r2SCAN on HSE06 geometries predicts that La at the Hf position paired with a missing O atom (LaHf–VO) in zircon-type hafnium silicate (charge +2, spin 1/2, about C1 symmetry, nucleus: Si with 4 O at 1.60 to 1.65 Å, 1.65 Å from the atom with the most spin) (remark: the defect's images may have set the spin's place; the isotropic part lacks core polarization) has an A_iso(²⁹Si) of 24.7 MHz and an axial component b of the ²⁹Si hyperfine tensor (A∥ = a + 2b) of -0.64 MHz.